{"formula": "Ir2Cu3Al3", "sg": "P-62m", "xc": "HSE12s", "density of states within about 0.2 eV of the Fermi energy [states/eV per atom]": 0.210}
{"formula": "Al3VZr2", "sg": "R-3m, no. 166", "case": "uniaxial strain ∥ [0001]: -2.4%", "xc": "TM", "density of states within about 0.2 eV of the Fermi energy [states/eV per atom]": 0.917, "near-EF spin polarization [%]": -8.02, "maximum local spin moment [μ_B]": 0.407}
{"formula": "Al5ScY4", "sg": "P4/mmm, no. 123", "xc": "DFT-HSE06", "density of states within about 0.2 eV of the Fermi energy [states/eV per atom]": 0.308}
{"formula": "Al2Ru3Si", "sg": "P4/mmm, no. 123", "case": "at the lattice parameters of Co3Al2Si", "xc": "DFT-PBEsol", "density of states within about 0.2 eV of the Fermi energy [states/eV per atom]": 0.473}
{"formula": "Pd2Ni", "sg": "I4/mmm", "case": "+1% uniaxial strain along [001]", "xc": "DFT-HSE06", "density of states within about 0.2 eV of the Fermi energy [states/eV per atom]": 0.296, "near-EF spin polarization [%]": -33.82, "maximum local spin moment [μ_B]": 1.363, "strain energy [meV atom⁻¹]": 0.486, "axial stress under uniaxial loading (tensile positive) [GPa]": 1.240}
{"formula": "SnNbSc", "sg": "P4/nmm, no. 129", "case": "at the lattice parameters of ScNbGe", "xc": "DFT (LDA)", "density of states within about 0.2 eV of the Fermi energy [states/eV per atom]": 0.969}
{"formula": "YAuAgMg", "sg": "F-43m", "xc": "DFT-PBEsol", "density of states within about 0.2 eV of the Fermi energy [states/eV per atom]": 0.626, "average Fermi velocity [10⁵ m/s]": 5.900, "VRH shear modulus G [GPa]": 20.85, "polycrystalline Young's modulus (Hill) [GPa]": 57.81, "second-order elastic constant C11 [GPa]": 109.4, "second-order elastic constant C12 [GPa]": 72.87}
{"formula": "RuPt2Al4", "sg": "R-3m", "xc": "DFT-HSE06", "density of states within about 0.2 eV of the Fermi energy [states/eV per atom]": 0.208, "VRH shear modulus G [GPa]": 95.56, "polycrystalline Young's modulus (Hill) [GPa]": 243.7, "second-order elastic constant C11 [GPa]": 318.4, "second-order elastic constant C12 [GPa]": 116.8, "second-order elastic constant C13 [GPa]": 111.0}
{"formula": "PdMoNb", "sg": "P4/nmm, no. 129", "case": "biaxially strained by +2% in the (001) plane", "xc": "TM", "density of states within about 0.2 eV of the Fermi energy [states/eV per atom]": 0.720, "strain energy [meV atom⁻¹]": 12.98, "average in-plane stress (tensile positive) [GPa]": 6.799}
{"formula": "Ta2WMoN4", "sg": "Amm2", "xc": "LAK", "density of states within about 0.2 eV of the Fermi energy [states/eV per atom]": 0.389}
{"formula": "orthorhombic OsB2", "sg": "Pmmn, no. 59", "case": "+2% biaxial strain in (001), no Poisson relaxation", "xc": "rMS-RPBEl", "density of states within about 0.2 eV of the Fermi energy [states/eV per atom]": 0.204, "strain energy [meV atom⁻¹]": 16.17, "average in-plane stress (tensile positive) [GPa]": 13.64}
{"formula": "VW3CN", "sg": "Imm2, no. 44", "xc": "DFT-HSE06", "density of states within about 0.2 eV of the Fermi energy [states/eV per atom]": 0.255}
{"formula": "SnCuAg2S4", "sg": "I-4, no. 82", "xc": "DFT-PBEsol", "density of states within about 0.2 eV of the Fermi energy [states/eV per atom]": 0.591, "VRH shear modulus G [GPa]": 16.86, "polycrystalline Young's modulus (Hill) [GPa]": 46.90, "second-order elastic constant C11 [GPa]": 84.57, "second-order elastic constant C12 [GPa]": 67.54, "second-order elastic constant C13 [GPa]": 64.52}
{"formula": "VHf2Ti", "sg": "F-43m, no. 216", "xc": "PBEsol+SOC", "density of states within about 0.2 eV of the Fermi energy [states/eV per atom]": 1.726, "maximum local spin moment [μ_B]": 1.631, "largest single-atom μ_orb (magnitude) [μ_B]": 0.063}
{"formula": "Ir2ZrSc", "sg": "P4/mmm, no. 123", "xc": "DFT-r2SCAN", "density of states within about 0.2 eV of the Fermi energy [states/eV per atom]": 0.506, "average Fermi velocity [10⁵ m/s]": 4.819, "ħω_p (directional average) [eV]": 5.308, "ωp (basal plane) [eV]": 3.963, "Drude plasma energy ħω_p along the c axis [eV]": 7.288, "orientation-averaged ρλ product [10⁻¹⁶ Ω m²]": 11.81}
{"formula": "CuAgSrGe2", "sg": "I-4m2, no. 119", "xc": "DFT-HSE06", "density of states within about 0.2 eV of the Fermi energy [states/eV per atom]": 0.283}
{"formula": "GaAgTe2", "sg": "P3m1, no. 156", "xc": "rVV10", "density of states within about 0.2 eV of the Fermi energy [states/eV per atom]": 0.778}
{"formula": "ordered MnS0.75Te0.25", "sg": "Cm, no. 8", "xc": "PBEsol+SOC", "remark": "not the ground state", "density of states within about 0.2 eV of the Fermi energy [states/eV per atom]": 0.497, "maximum local spin moment [μ_B]": 4.373, "largest single-atom μ_orb (magnitude) [μ_B]": 0.015}
{"formula": "Ti2O3", "sg": "Immm", "xc": "vdW-DF3-opt2", "density of states within about 0.2 eV of the Fermi energy [states/eV per atom]": 0.496}
{"formula": "Nb2Ni", "sg": "Fmmm", "xc": "r2SCAN+rVV10", "density of states within about 0.2 eV of the Fermi energy [states/eV per atom]": 0.781, "average Fermi velocity [10⁵ m/s]": 4.704}
{"formula": "ZrTa5CN2", "sg": "P3m1, no. 156", "xc": "SCAN", "density of states within about 0.2 eV of the Fermi energy [states/eV per atom]": 0.365}
{"formula": "NbIr3", "sg": "Pm-3m", "case": "+0.75% biaxial strain in the (001) plane", "xc": "TASK", "density of states within about 0.2 eV of the Fermi energy [states/eV per atom]": 0.332, "average Fermi velocity [10⁵ m/s]": 6.934}
{"formula": "Cu3AsSe4", "sg": "I-42m", "case": "+1.6% uniaxial strain along [001]", "xc": "DFT-r2SCAN", "density of states within about 0.2 eV of the Fermi energy [states/eV per atom]": 0.267}
{"formula": "ordered In0.5Al0.5P0.5Sb0.5", "sg": "R3m, no. 160", "case": "biaxially strained by -1.2% in the (0001) plane", "xc": "vdW-DF-C09", "density of states within about 0.2 eV of the Fermi energy [states/eV per atom]": 0.072}
{"formula": "CuRuZr4", "sg": "Cmmm, no. 65", "case": "biaxially strained by -1% in the (100) plane", "xc": "DFT-r2SCAN", "density of states within about 0.2 eV of the Fermi energy [states/eV per atom]": 0.587, "strain energy [meV atom⁻¹]": 2.438, "average in-plane stress (tensile positive) [GPa]": -1.954}
{"formula": "BaLaTe2", "sg": "R-3m", "case": "-1% biaxial strain in the (0001) plane", "xc": "DFT-PBEsol", "density of states within about 0.2 eV of the Fermi energy [states/eV per atom]": 0.493, "average Fermi velocity [10⁵ m/s]": 5.351, "strain energy [meV atom⁻¹]": 1.175, "average in-plane stress (tensile positive) [GPa]": -0.539}
{"formula": "ZnPtZr6", "sg": "Pm-3, no. 200", "xc": "DFT-HSE06", "density of states within about 0.2 eV of the Fermi energy [states/eV per atom]": 0.815}
{"formula": "ZrPtGe2", "sg": "P4/nmm", "case": "on the lattice of ZrCoGe2", "xc": "DFT (LDA)", "density of states within about 0.2 eV of the Fermi energy [states/eV per atom]": 0.388}
{"formula": "Al2NiPtCu2", "sg": "P4mm, no. 99", "xc": "r2SCAN+SOC", "density of states within about 0.2 eV of the Fermi energy [states/eV per atom]": 0.383}
{"formula": "Sc2RuIn", "sg": "P4/mmm", "xc": "WC", "density of states within about 0.2 eV of the Fermi energy [states/eV per atom]": 0.358}
{"formula": "GaZn2BaSi", "sg": "I4mm, no. 107", "xc": "TM", "remark": "doubtful: the cell isn't fully relaxed", "density of states within about 0.2 eV of the Fermi energy [states/eV per atom]": 0.320}
{"formula": "Ru4NiCo", "sg": "P4/mmm, no. 123", "xc": "BLYP", "density of states within about 0.2 eV of the Fermi energy [states/eV per atom]": 1.182}